Simulation summary

r²SCAN+U predicts that Na3Co(CO3)2Cl (Fd-3) (at 300 K) has a third-order force as a percentage of the second-order force for classical thermal displacements of 14, a percent of heat-carrying phonon scattering due to four-phonon processes of 11 and a coherences' conductivity κ_C as a percentage of total lattice thermal conductivity of 38.
DFT-r2SCAN gives LiGdO2 (Pnma) (at 300 K) a third-order force as a percentage of the second-order force for classical thermal displacements of 17, a percent of heat-carrying phonon scattering due to four-phonon processes of 11 and a coherences' conductivity κ_C as a percentage of total lattice thermal conductivity of 9.